Computed values

clean Ir(111), surface Ir atom (bonded to 9 Ir, and to C and 2 Co of the adsorbate; level with the adsorbate-free surface's top heavy atom) beside reacted dicobalt hexacarbonyl tert-butylacetylene (split into C10H9Co2O4 (on Ir), 2 × CO (on Ir) and H (on Ir)), adsorption density 0.63 nm⁻²; r2SCAN on r2SCAN+rVV10 geometries (remark: other products may be lower); Bader charge of Ir (ground state) -0.14 e; Bader charge of Ir (with the core hole, counting its charge) -0.29 e